First-principles data

Calculations on Sr4Po3S [Pm-3m, #221] with SG4 yield a harmonic mean of the directional hole effective masses of 0.266 m0.